Compound & Space group & Functional & Remark & Enthalpy of mixing ΔH$_{mix}$ from the Pm end members Zr$_{4}$Rh$_{3}$Co and Zr$_{4}$Ir$_{3}$Co [meV/atom] \\
\hline
Co$_{2}$Ir$_{3}$Rh$_{3}$Zr$_{8}$ & #8 & HSEsol & doubtful: it includes the strain energy of another functional's geometry & -10.66 \\